DFT results

Sc2MgZnGa2 (P-6m2, No. 187)
functional: r²SCAN
wavelength of the dip in R(λ): 470 nm
dip reflectivity R_dip: 39 %

TiSnS2 (R-3m, No. 166)
functional: r²SCAN
modulus of elasticity in shear: 25.8 GPa
elastic modulus: 68.2 GPa
Poisson's ratio: 0.32
D_calc: 4.51 g/cc
bulk modulus (K): 63.4 GPa
universal anisotropy index (5G_V/GR + KV/KR − 6): 4.3